The (010) surface of Al5P3As2 (Cm) (5.9 Å film) was studied in DFT (r2SCAN), where its valence band maximum below the vacuum level equals 5.69 eV.
Within HSEsol, a film with its surfaces parallel to the (010) planes of Al₂Si₂O₇ (thickness ≈ 12 Å, indices referred to the ordered cell, Sc substituted for the outermost Al) is found to have a valence band maximum below the vacuum level of 6.70 eV.
The (010) surface of Ga3Al2PAs4 (Cm) (6.0 Å film) was studied in r²SCAN+D3(BJ)-ATM, where its valence band maximum below the vacuum level equals 5.47 eV.
Within HISS, the (100) AgPS surface (Pnma, orthorhombic) (d_slab = 17.7 Å) is found to have a valence band maximum below the vacuum level of 5.27 eV.
Within HSE12, a film with its surfaces parallel to the (001) planes of Ba₄PbAt₄ (thickness ≈ 11 Å, indices referred to the ordered cell, I substituted for the outermost At) is found to have a valence band maximum below the vacuum level of 3.30 eV.
the (100) BaCaSi surface (Pnma, orthorhombic) (d_slab = 16.9 Å) was studied in HISS+SOC, where its valence band maximum below the vacuum level equals 3.88 eV.
A sheet of Te2As2Se (R-3m) (3 layers) was studied in LAK, where its valence band maximum below the vacuum level equals 4.67 eV.
Within DFT (r2SCAN), the (112̄0) AgCl surface (R3m, rhombohedral) (d_slab = 6.3 Å) is found to have a valence band maximum below the vacuum level of 6.74 eV. Experimentally, AgCl (Fm-3m) has an ionisation energy of 6 eV (photoemission threshold).
N replacing O (NO) in a sheet of CdSn₂O₂Br₂ (doped with 10% nitrogen) was studied in DFT (r2SCAN), where its valence band maximum below the vacuum level equals 6.00 eV.
As replacing S (AsS) (site 2 of 2) in a sheet of Mo₃S₂Se₄ (doped with 16.7% arsenic) was studied in r²SCAN+rVV10 (remark: doubtful), where its valence band maximum below the vacuum level equals 5.50 eV.
Within hybrid DFT (HSE06), the (110) ordered Hg₀.₅Zn₀.₅Te surface (I4̄2d, tetragonal) (d_slab = 6.7 Å) is found to have a valence band maximum below the vacuum level of 5.55 eV.
Within HISS, the (112̄0) ordered Hg₀.₈Zn₀.₂Se₀.₄Te₀.₆ surface (R3m, rhombohedral) (d_slab = 6.6 Å) is found to have a valence band maximum below the vacuum level of 5.78 eV.
Within DFT (PBEsol), the (010) Ba₂N₂F surface (C2/c, monoclinic) (d_slab = 8.2 Å) is found to have a valence band maximum below the vacuum level of 1.39 eV.
An atomically thin sheet of ordered HfS₁.₅Se₀.₅ (Pm, monoclinic) (1 monolayer) was studied in MGGAC (remark: doubtful), where its valence band maximum below the vacuum level equals 6.77 eV.
the (010) Y₂LuScO₆ surface (P2₁/c, monoclinic) (d_slab = 10.9 Å) was studied in HISS, where its valence band maximum below the vacuum level equals 6.95 eV.
the (112̄0) ordered Sr₀.₅Ca₀.₅ZnSi surface (P3̄m1, trigonal) (d_slab = 10.5 Å) was studied in BEEF-vdW, where its valence band maximum below the vacuum level equals 3.75 eV.